Task: estimate the optB88-vdW result for VIr₂Rh (P4/mmm).
Answer: bulk modulus 300 GPa

Q: What does PET-OMat-S (machine-learned potential) give for In₂Ga₃AsSb₄ (Imm2)?
A: The bulk modulus is 42 GPa.

Q: What does r²SCAN give for FeCo₂In₄ (I4/mmm) (remark: doubtful)?
A: The bulk modulus is 78 GPa.

Q: What does rVV10 give for ZrHf2S2Se4 (P3m1)?
A: The bulk modulus is 37 GPa.

Task: estimate the SevenNet-l3i5 (machine-learned potential) result for Ru₂Pd₄NiPtGe₄ (I4̄2m).
Answer: bulk modulus 162 GPa

Task: estimate the MACE-MPA-0 (machine-learned potential) result for lead metatantalate (C2/m).
Answer: bulk modulus 103 GPa

Q: What does MACE-MPA-0+D3(BJ) (machine-learned potential) give for ScInS2 (R-3m)?
A: The bulk modulus is 48 GPa.

Task: estimate the MACE-MPA-0+D3(BJ) (machine-learned potential) result for In₂Ga₂AlAs₂Sb₃ (Cm).
Answer: bulk modulus 54 GPa